## In3Al2P4As [Imm2], (010) surface, 4.1 Å film
r2SCAN results
remark: doubtful: it includes the strain energy of another functional's geometry
surface energy: 0.7 J/m²

## Ba₂SeH₂(10-11) surface [P-3m1, trigonal], 17.3 Å thick layer
HSE06 results
surface energy: 0.7 J/m²

## CaPdAgSi2 [I-4m2], (100) surface, 10.5 Å film
PET-OMAD-S (machine-learned potential) results
surface energy: 1.1 J/m²

## RhBa₂(11-20) surface [P-3m1, trigonal], 11.1 Å thick layer
PBEsol results
surface energy: 0.3 J/m²

## HfYSb(100) surface [P4/nmm, tetragonal], 8.5 Å thick layer
LDA (VWN) results
remark: doubtful: it includes the strain energy of another functional's geometry
surface energy: 1.6 J/m²

## B₃NPAs(010) surface [Cm, monoclinic], 7.4 Å thick layer
HSE06 results
remark: doubtful: it includes the strain energy of another functional's geometry
surface energy: -0.1 J/m²

## Sc2InN3 [P4/nmm], (100) surface, 9.6 Å film
PBEsol results
surface energy: 2.4 J/m²

## GaCu₄Pt(10-10) surface [P-3m1, trigonal], 7.2 Å thick layer
r2SCAN results
surface energy: 1.2 J/m²

## Al₅Pt₄Rh(101) surface [P4/m, tetragonal], 5.6 Å thick layer
r2SCAN+SOC results
remark: doubtful: it includes the strain energy of another functional's geometry
surface energy: 1.6 J/m²

## Co₂ZrY(110) surface [P4/mmm, tetragonal], 9.0 Å thick layer
PBEsol results
surface energy: 1.5 J/m²

## OsThSi₃(100) surface [I4mm, tetragonal], 6.3 Å thick layer
PBEsol results
surface energy: 1.7 J/m²

## GaFeMn(110) surface [I4mm, tetragonal], 3.7 Å thick layer
PBEsol results
surface energy: 2.2 J/m²